Calculated properties

Within DFT-r2SCAN, Ba2Mg4Ge3Bi (P-4m2) is found to have an electron occupation of the 5p subshell per barium atom of 6.0, a Ba 5p-band center vs. EF (occupied states) of -13.97 eV, an electron occupation of the 4s subshell per germanium atom of 1.7, a Ge 4s-band center vs. EF (occupied states) of -8.10 eV, an electron occupation of the 4p subshell per germanium atom of 4.2 and a Ge 4p-band center vs. EF (occupied states) of -1.85 eV.
HgScPuO6 (P-31c) was studied in DFT-r2SCAN, where its electron occupation of the 5d subshell per mercury atom equals 9.9, its centre of gravity of the occupied Hg 5d states with respect to the top of the valence band equals -4.80 eV, its electron occupation of the 3d subshell per scandium atom equals 1.1, its centre of gravity of the occupied Sc 3d states with respect to the top of the valence band equals -2.51 eV, its electron occupation of the 6d subshell per plutonium atom equals 1.6 and its centre of gravity of the occupied Pu 6d states with respect to the top of the valence band equals -3.59 eV.
Sr2ZnRuO5 (Cmc21) was studied in DFT-r2SCAN, where its electron occupation of the 3d subshell per zinc atom equals 9.9, its centre of gravity of the occupied Zn 3d states with respect to the top of the valence band equals -5.77 eV, its electron occupation of the 4d subshell per ruthenium atom equals 6.0, its centre of gravity of the occupied Ru 4d states with respect to the top of the valence band equals -3.30 eV, its electron occupation of the 2p subshell per oxygen atom equals 5.1 and its centre of gravity of the occupied O 2p states with respect to the top of the valence band equals -3.31 eV.
Pt3Cu4 (Imm2) was studied in DFT-r2SCAN, where its electron occupation of the 5d subshell per platinum atom equals 9.1, its Pt 5d-band center vs. EF (occupied states) equals -3.18 eV, its electron occupation of the 3d subshell per copper atom equals 9.8 and its Cu 3d-band center vs. EF (occupied states) equals -2.56 eV.
TiFe14Ga (Cmmm) was studied in DFT-r2SCAN, where its electron occupation of the 4p subshell per gallium atom equals 2.9 and its Ga 4p-band center vs. EF (occupied states) equals -3.71 eV.
Within DFT-r2SCAN, La2YCu2Al7 (R-3m) is found to have an electron occupation of the 3d subshell per copper atom of 9.7, a Cu 3d-band center vs. EF (occupied states) of -3.76 eV, an electron occupation of the 3p subshell per aluminum atom of 2.3 and an Al 3p-band center vs. EF (occupied states) of -3.08 eV.
Within DFT-r2SCAN, Pt6AuGa (P4/mmm) is found to have an electron occupation of the 5d subshell per platinum atom of 9.0, a Pt 5d-band center vs. EF (occupied states) of -3.29 eV, an electron occupation of the 5d subshell per gold atom of 9.6, an Au 5d-band center vs. EF (occupied states) of -4.46 eV, an electron occupation of the 4s subshell per gallium atom of 1.2 and a Ga 4s-band center vs. EF (occupied states) of -7.78 eV.
Within r2SCAN+rVV10, Ba2MgPd4Bi3 (P-4m2) is found to have an electron occupation of the 6p subshell per bismuth atom of 3.9 and a Bi 6p-band center vs. EF (occupied states) of -2.87 eV.
Within r2SCAN+rVV10, Sr2LaAl2Sb4 (C2/m) is found to have an electron occupation of the 5d subshell per lanthanum atom of 2.1, an electron occupation of the 4f subshell per lanthanum atom of 0.2, a La 4f-band center vs. EF (occupied states) of -1.98 eV, an electron occupation of the 3p subshell per aluminum atom of 1.9, an electron occupation of the 5s subshell per antimony atom of 1.6 and a Sb 5s-band center vs. EF (occupied states) of -9.87 eV.
C9H10F6O5 (P21) was studied in r2SCAN+rVV10, where its electron occupation of the 2p subshell per carbon atom equals 2.3, its centre of gravity of the occupied C 2p states with respect to the top of the valence band equals -5.35 eV, its electron occupation of the 1s subshell per hydrogen atom equals 0.7, its centre of gravity of the occupied H 1s states with respect to the top of the valence band equals -5.07 eV, its electron occupation of the 2p subshell per oxygen atom equals 4.6 and its centre of gravity of the occupied O 2p states with respect to the top of the valence band equals -3.60 eV.
Within r2SCAN+U, SrNiF4 (Cmcm) is found to have an electron occupation of the 3d subshell per nickel atom of 8.1, a centre of gravity of the occupied Ni 3d states with respect to the top of the valence band of -1.40 eV, an electron occupation of the 2p subshell per fluorine atom of 5.8 and a centre of gravity of the occupied F 2p states with respect to the top of the valence band of -2.83 eV.
Y10Ge3As3 (P-62m) was studied in DFT-r2SCAN, where its electron occupation of the 4s subshell per arsenic atom equals 1.5, its As 4s-band center vs. EF (occupied states) equals -11.45 eV, its electron occupation of the 4p subshell per arsenic atom equals 3.8 and its As 4p-band center vs. EF (occupied states) equals -3.50 eV.